Computed values

Compound & Space group & System & Theory & Minimum Zn–Se interatomic distance in charge state +2 [angstrom] & Minimum Zn–Se interatomic distance in charge state 0 [angstrom] \\
\hline
As₂Se₃ & C2/m & zinc interstitial (Znᵢ) & DD-RSH-CAM & 2.64 & 2.45 \\